Calculated properties

When Cl substituting for S (site 2 of 4) in ZrSn3S6Te2 in Cm (1 in 12) is calculated with r²SCAN, the lattice constant a is 13.24 Å, the lattice constant b is 7.987 Å, the lattice constant c is 7.334 Å, the mean distance from the doped site to its 3 nearest neighbours is 2.845 Å and the change in volume per atom is 1.942 %.

We ran r²SCAN on Ga10Mg2B3N3P12 in Cm (well-separated dopants) and found that its lattice constant a is 6.171 Å, its lattice constant b is 10.75 Å, its lattice constant c is 15.35 Å and its shortest distance between the two Mg atoms is 6.003 Å.

We ran r²SCAN on pyrite-type PdN2 (remark: doubtful: the k-mesh, or the interpolation on it, may be too coarse) and found that its lattice constant a is 5.050 Å.

We ran r²SCAN on Sr3Ag2Ga7 in C2/m and found that its lattice constant a is 9.927 Å, its lattice constant b is 5.732 Å and its lattice constant c is 9.608 Å.

We ran r²SCAN on Pd-site Mo (Mo_Pd) in MoSi2-type PdTi2 in I4/mmm (1-in-9 replacement) and found that its lattice constant a is 3.100 Å, its lattice constant c is 9.925 Å, its mean distance from the doped site to its 8 nearest neighbours is 2.703 Å and its change in volume per atom is -0.169 %.

We ran r²SCAN on AlBaSiF in P4/nmm and found that its lattice constant a is 4.209 Å, its lattice constant c is 9.846 Å, its density is 4.024 g/cm³, its mean distance to the nearest neighbour is 2.596 Å and its shortest distance between two atoms is 2.564 Å.

We ran r²SCAN on Al2CoRh in Fm-3m and found that its lattice constant a is 5.819 Å, its density is 7.275 g/cm³, its mean distance to the nearest neighbour is 2.520 Å and its shortest distance between two atoms is 2.520 Å.

We ran r²SCAN on Al-site Zn (Zn_Al) (site 1 of 2) in Al2Ga3InP6 in Pmm2 (1-in-4 replacement) and found that its lattice constant a is 3.890 Å, its lattice constant b is 3.891 Å, its lattice constant c is 16.72 Å, its mean distance from the doped site to its 4 nearest neighbours is 2.361 Å and its change in volume per atom is -0.334 %.

We ran r²SCAN on As-site Ta (Ta_As) in Cu3AsS4 in P-43m (1-in-4 replacement) and found that its lattice constant a is 5.267 Å, its mean distance from the doped site to its 4 nearest neighbours is 2.306 Å and its change in volume per atom is 0.621 %.

We ran r²SCAN on Co-site Pd (Pd_Co) (next to 6 Co, 1 Mg and 7 Ti) in Co4Ti3Mg in R-3m (1-in-16 replacement) and found that its lattice constant a is 4.235 Å, its lattice constant c is 20.75 Å, its mean distance from the doped site to its 14 nearest neighbours is 2.787 Å and its change in volume per atom is 1.549 %.

When Co3Ti in P6_3/mmc is calculated with r²SCAN (remark: doubtful), the lattice constant a is 5.070 Å, the lattice constant c is 8.308 Å, the density is 8.068 g/cm³, the mean distance to the nearest neighbour is 2.499 Å and the shortest distance between two atoms is 2.447 Å.

When Zn4P6N12Se (I-43m) is measured, a = 8.239 Å (cubic). We ran r²SCAN on Zn4P6N12Se in I-43m and found that its lattice constant a is 8.225 Å.

When Ga7As3Sb4 in Cm is calculated with r²SCAN, the lattice constant a is 7.278 Å, the lattice constant b is 4.202 Å and the lattice constant c is 24.15 Å.

When Zn-site Pb (Pb_Zn) in kesterite SnZnCu2S4 (1-in-4 replacement) is calculated with r²SCAN, the lattice constant a is 5.467 Å, the lattice constant c is 11.04 Å, the mean distance from the doped site to its 4 nearest neighbours is 2.753 Å and the change in volume per atom is 3.987 %.

When Zn5S2SeTe2 in I-4m2 is calculated with HSE, the lattice constant a is 4.094 Å and the lattice constant c is 28.64 Å.

We ran r²SCAN on In-site Ga (Ga_In) in spinel In2CdO4 in Fd-3m (1-in-16 replacement) and found that its lattice constant a is 9.163 Å, its mean distance from the doped site to its 6 nearest neighbours is 2.032 Å and its change in volume per atom is -1.228 %.

We ran r2SCAN+D3(BJ) on Ga3AlSe4 in P63mc and found that its lattice constant a is 3.752 Å and its lattice constant c is 32.32 Å.

When CuNb2CS2 in P3m1 is calculated with r²SCAN, the lattice constant a is 3.361 Å and the lattice constant c is 9.006 Å.

When Al-site Sn (Sn_Al) in AlIn3AsSb3 in P3m1 (1-in-4 replacement) is calculated with r²SCAN, the lattice constant a is 4.513 Å, the lattice constant c is 14.75 Å, the mean distance from the doped site to its 4 nearest neighbours is 2.859 Å and the change in volume per atom is 1.659 %.

When Ga2Pd2ScY in P-3m1 is calculated with r²SCAN, the lattice constant a is 4.415 Å, the lattice constant c is 6.626 Å, the density is 7.217 g/cm³, the mean distance to the nearest neighbour is 2.713 Å and the shortest distance between two atoms is 2.549 Å.

When YClBr2 in C2/m is calculated with r2SCAN+D3(BJ), the lattice constant a is 7.131 Å, the lattice constant b is 11.96 Å, the lattice constant c is 6.746 Å, the density is 3.491 g/cm³, the mean distance to the nearest neighbour is 2.719 Å and the β of the conventional cell is 109.9 °.

When FeUAs2 in P4/nmm is calculated with GGA-PBEsol, the lattice constant a is 3.929 Å, the lattice constant c is 8.596 Å, the density is 11.10 g/cm³, the mean distance to the nearest neighbour is 2.605 Å and the shortest distance between two atoms is 2.387 Å.

When Sn-site In (In_Sn) in SnFrTe3 in P-1 (1-in-6 replacement) is calculated with r²SCAN, the lattice constant a is 7.890 Å, the lattice constant b is 8.292 Å, the lattice constant c is 8.584 Å, the mean distance from the doped site to its 4 nearest neighbours is 2.828 Å and the change in volume per atom is 0.254 %.

We ran r²SCAN on Ge-site Sb (Sb_Ge) in Co5Fe2Ge in Pbam (1-in-4 replacement) and found that its lattice constant a is 4.898 Å, its lattice constant b is 9.611 Å, its lattice constant c is 3.937 Å, its mean distance from the doped site to its 12 nearest neighbours is 2.629 Å and its change in volume per atom is 1.748 %.